{"compound": "Zr₂ZnB₂", "space_group": "Cmmm", "method": "DFT (r2SCAN)", "interband contribution to ε_2 at 3 eV": 15, "interband contribution to ε_2 at 5 eV": 9.3}
{"compound": "TiMnCo₂Ir₂In₂", "space_group": "P-4m2", "method": "DFT (r2SCAN)", "interband contribution to ε_2 at 0.5 eV": 21, "interband contribution to ε_2 at 0.75 eV": 17, "interband contribution to ε_2 at 1 eV": 20, "interband contribution to ε_2 at 1.25 eV": 26, "interband contribution to ε_2 at 1.5 eV": 21, "interband contribution to ε_2 at 2 eV": 27}
{"compound": "LaHfNi₂Al₄", "space_group": "Amm2", "method": "DFT (r2SCAN)", "interband contribution to ε_2 at 0.5 eV": 38, "interband contribution to ε_2 at 0.75 eV": 33, "interband contribution to ε_2 at 1 eV": 33, "interband contribution to ε_2 at 1.25 eV": 35, "interband contribution to ε_2 at 1.5 eV": 30, "interband contribution to ε_2 at 2 eV": 23}
{"compound": "Sc4Rh2Au", "space_group": "R-3m", "method": "DFT (r2SCAN)", "interband contribution to ε_2 at 3 eV": 9.5, "interband contribution to ε_2 at 5 eV": 11}
{"compound": "Y₂Rh₅AlB₂", "space_group": "P4/mbm", "method": "DFT (r2SCAN)", "interband contribution to ε_2 at 3 eV": 12, "interband contribution to ε_2 at 5 eV": 10}
{"compound": "Sr₂MgReO₆", "space_group": "C2/m", "method": "DFT (r2SCAN)", "interband contribution to ε_2 at 0.5 eV": 3.8, "interband contribution to ε_2 at 0.75 eV": 0.48, "interband contribution to ε_2 at 1 eV": 0.06, "interband contribution to ε_2 at 1.25 eV": 0.00, "interband contribution to ε_2 at 1.5 eV": 0.00, "interband contribution to ε_2 at 2 eV": 0.00}
{"compound": "La2GaGe3", "space_group": "Pmm2", "method": "DFT (r2SCAN)", "interband contribution to ε_2 at 3 eV": 11, "interband contribution to ε_2 at 5 eV": 7.6}
{"compound": "ThPtIn", "space_group": "P-62m", "method": "DFT (r2SCAN)", "interband contribution to ε_2 at 0.5 eV": 19, "interband contribution to ε_2 at 0.75 eV": 28, "interband contribution to ε_2 at 1 eV": 29, "interband contribution to ε_2 at 1.25 eV": 34, "interband contribution to ε_2 at 1.5 eV": 32, "interband contribution to ε_2 at 2 eV": 26}
{"compound": "La₃CO₂", "space_group": "P-3m1", "method": "DFT (r2SCAN)", "interband contribution to ε_2 at 3 eV": 3.4, "interband contribution to ε_2 at 5 eV": 4.6}
{"compound": "NdAuIn", "space_group": "P-62m", "method": "DFT (r2SCAN)", "interband contribution to ε_2 at 0.5 eV": 12, "interband contribution to ε_2 at 0.75 eV": 34, "interband contribution to ε_2 at 1 eV": 36, "interband contribution to ε_2 at 1.25 eV": 39, "interband contribution to ε_2 at 1.5 eV": 31, "interband contribution to ε_2 at 2 eV": 24}
{"compound": "BaZnBi₂", "space_group": "I4/mmm", "method": "r2SCAN+rVV10", "interband contribution to ε_2 at 3 eV": 15, "interband contribution to ε_2 at 5 eV": 8.7}
{"compound": "MgTaPt₆", "space_group": "P4/mmm", "method": "DFT (r2SCAN)", "interband contribution to ε_2 at 0.5 eV": 14, "interband contribution to ε_2 at 0.75 eV": 24, "interband contribution to ε_2 at 1 eV": 29, "interband contribution to ε_2 at 1.25 eV": 41, "interband contribution to ε_2 at 1.5 eV": 37, "interband contribution to ε_2 at 2 eV": 28}